Computed values

1. shandite Sn<sub>2</sub>Rh<sub>3</sub>S<sub>2</sub> in R-3m: r²SCAN plasma frequency 2.22 eV, rms Fermi velocity 2.55 ×10⁵ m/s, resistivity times mean free path 26.4 ×10⁻¹⁶ Ω m², lowest plasma frequency 2.09 eV, highest plasma frequency 2.48 eV, resistivity times mean free path along best axis 21.0 ×10⁻¹⁶ Ω m²
2. La2Y3Sn4 in P21/c: r²SCAN plasma frequency 1.68 eV, rms Fermi velocity 2.51 ×10⁵ m/s, resistivity times mean free path 46.5 ×10⁻¹⁶ Ω m², lowest plasma frequency 1.17 eV, highest plasma frequency 2.04 eV, resistivity times mean free path along best axis 32.5 ×10⁻¹⁶ Ω m²
3. La<sub>5</sub>Cu<sub>2</sub>Sn intermetallic in I4/mcm: r²SCAN plasma frequency 2.01 eV, rms Fermi velocity 2.18 ×10⁵ m/s, resistivity times mean free path 29.1 ×10⁻¹⁶ Ω m², lowest plasma frequency 1.98 eV, highest plasma frequency 2.02 eV, resistivity times mean free path along best axis 28.5 ×10⁻¹⁶ Ω m²
4. TiCo5 in Cmmm: r²SCAN plasma frequency 4.30 eV, rms Fermi velocity 3.55 ×10⁵ m/s, resistivity times mean free path 10.9 ×10⁻¹⁶ Ω m², lowest plasma frequency 3.35 eV, highest plasma frequency 4.98 eV, resistivity times mean free path along best axis 8.12 ×10⁻¹⁶ Ω m²
5. Ta<sub>2</sub>Ru<sub>3</sub>Pt<sub>2</sub> intermetallic in C2/m: r²SCAN plasma frequency 3.98 eV, rms Fermi velocity 3.79 ×10⁵ m/s, resistivity times mean free path 12.8 ×10⁻¹⁶ Ω m², lowest plasma frequency 3.44 eV, highest plasma frequency 4.40 eV, resistivity times mean free path along best axis 10.9 ×10⁻¹⁶ Ω m²
6. V6MoFe in Cmmm: r²SCAN plasma frequency 5.31 eV, rms Fermi velocity 3.67 ×10⁵ m/s, resistivity times mean free path 7.20 ×10⁻¹⁶ Ω m², lowest plasma frequency 4.79 eV, highest plasma frequency 5.91 eV, resistivity times mean free path along best axis 6.12 ×10⁻¹⁶ Ω m²
7. Mn in I4/mmm: r²SCAN plasma frequency 5.90 eV, rms Fermi velocity 5.32 ×10⁵ m/s, resistivity times mean free path 7.71 ×10⁻¹⁶ Ω m², lowest plasma frequency 5.86 eV, highest plasma frequency 5.93 eV, resistivity times mean free path along best axis 7.69 ×10⁻¹⁶ Ω m²
8. scandium cobalt germanide ScCoGe<sub>3</sub> in Cmmm: r²SCAN plasma frequency 3.73 eV, rms Fermi velocity 4.12 ×10⁵ m/s, resistivity times mean free path 15.9 ×10⁻¹⁶ Ω m², lowest plasma frequency 2.67 eV, highest plasma frequency 4.18 eV, resistivity times mean free path along best axis 12.7 ×10⁻¹⁶ Ω m²